Computed values

## Pb4Se3Te [Pm-3m, no. 221]
PBE0 results
remark: doubtful: it includes the strain energy of another functional's geometry
E_mix (ref. PbSe and PbTe, both Fm-3m): 33.22 meV atom⁻¹